Simulation summary

- tetragonal TiVO₄ [I-4m2, no. 119], under +4.5% shear between [110] and [001]: DFT (r2SCAN) density of states within about 0.2 eV of the Fermi energy 0.497 states/eV per atom, spin polarisation near the Fermi level 100 %, largest single-site spin moment (m_max) 1.038 μB
- hexagonal TaMoS₂Se₂ [P-6m2, no. 187]: DFT (PBE) density of states within about 0.2 eV of the Fermi energy 0.450 states/eV per atom
- WReSe4 [P-6m2]: DFT (LDA) density of states within about 0.2 eV of the Fermi energy 0.624 states/eV per atom
- SnCdSeTe [Pm]: DFT (r2SCAN) density of states within about 0.2 eV of the Fermi energy 0.162 states/eV per atom
- B2 LaZn: WC density of states within about 0.2 eV of the Fermi energy 0.996 states/eV per atom, mean magnitude of the group velocity on the Fermi surface 4.455 10⁵ m/s
- monoclinic CrFeCl₄ [Cm, no. 8], using the CrFeBr₄ cell parameters: vdW-DF2 density of states within about 0.2 eV of the Fermi energy 0.716 states/eV per atom, spin polarisation near the Fermi level -62.39 %, largest single-site spin moment (m_max) 3.925 μB
- monoclinic Ir₂PtNiSi₄ [Pm, no. 6], -1.2% strain applied along the [100] axis: DFT (PBE) density of states within about 0.2 eV of the Fermi energy 0.222 states/eV per atom, E(ε) − E(0) 1.924 meV per atom, applied uniaxial stress (σ > 0 for tension) -3.604 GPa
- MnP-type NiGe: LDA (VWN) density of states within about 0.2 eV of the Fermi energy 0.277 states/eV per atom
- CrMoN2 [R-3m]: optB88-vdW (remark: not the ground state) density of states within about 0.2 eV of the Fermi energy 0.554 states/eV per atom, mean magnitude of the group velocity on the Fermi surface 3.919 10⁵ m/s, spin polarisation near the Fermi level 36.95 %, largest single-site spin moment (m_max) 2.567 μB
- orthorhombic Ga [Cmce, no. 64], -4.5% equibiaxial strain in (001): r2SCAN+D3(BJ) density of states within about 0.2 eV of the Fermi energy 0.206 states/eV per atom, E(ε) − E(0) 36.44 meV per atom, direction-averaged in-plane stress σip (positive for tension) -6.909 GPa
- cubic MoNiSi [F-43m, no. 216]: DFT (PBE) density of states within about 0.2 eV of the Fermi energy 0.912 states/eV per atom, mean magnitude of the group velocity on the Fermi surface 1.978 10⁵ m/s, spin polarisation near the Fermi level 25.20 %, largest single-site spin moment (m_max) 1.112 μB
- orthorhombic Ti₃Al₅ [Pmmm, no. 47]: DFT (PBE) density of states within about 0.2 eV of the Fermi energy 0.580 states/eV per atom